DFT results

Q: What does MACE-MPA-0 (machine-learned potential) give for a Zn atom occupying a Rh lattice site in AuBa6Pd2Rh (space group R3) (1 in every 4 substituted)?
A: The substitution energy is 0.3 eV.

Q: What does HSEsol give for the (001) potassium monouranate surface (space group I4/mmm) (13.2 Å thin film)?
A: The electron affinity is 0.9 eV.

Task: estimate the rVV10 result for BrS11Ta6 (space group P31m) (near pair) (remark: doubtful: the cells may differ in a second way, such as a distortion that only some of them made, so their differences needn't come from the stated change).
Answer: interaction energy of the pair (negative for attraction) 0.176 eV

Task: estimate the DFT (LDA) result for the (100) Cd4HgS5 surface (space group Imm2) (8.3 Å thin film).
Answer: ionization energy 6.1 eV

Task: estimate the DFT-HSE06 result for the (11-20) surface of MgZn3SSe3 (space group P3m1) (6.0 Å film).
Answer: mean distance to the nearest neighbour 2.384 Å, distance between the film's outermost nuclei 4.530 Å and shortest distance between two atoms 2.258 Å

Task: estimate the DFT-PBEsol result for a Sn atom occupying a Ta lattice site (site 1 of 2) in C4HfMoTa2 (space group I-4m2) (Sn doping level: 25%).
Answer: density of states within about 0.4 eV of the Fermi level 0.331 states/eV per atom

Q: What does DFT (LDA) give for the (100) surface of YAu3Ga2 (space group C2/m) (15.2 Å film)?
A: The calculated band gap is 0.0 eV.

Task: estimate the DFT-r2SCAN result for the (101) Fe4Hf5Pd surface (space group P4/mmm) (12.1 Å thin film).
Answer: surface energy 2.8 J/m2